Simulation summary

2-atom Zn cluster supported on α-cristobalite SiO2(101) with a single-silanol density of 4.9 nm⁻², most stable isomer lying flat on the surface; r2SCAN+rVV10; minimum Zn-Zn interatomic distance in the cluster 2.82 Å; min. distance to a surface hydrogen atom 2.60 Å; Q_Bader of the cluster 0.11 e; net Hirshfeld spin moment of the cluster 0.0 Bohr magnetons; E_adh (vs. isolated cluster at its as-adsorbed geometry, positive if bound) 0.39 eV
clean RuAl(110) surface with an adsorbed Zn_4 cluster, most favorable stacked or standing-up configuration; PBEsol; minimum Zn-Zn interatomic distance in the cluster 2.53 Å; min. distance to a surface ruthenium atom 2.43 Å; Q_Bader of the cluster 0.31 e; net Hirshfeld spin moment of the cluster 0.0 Bohr magnetons; E_adh (vs. isolated cluster at its as-adsorbed geometry, positive if bound) 6.29 eV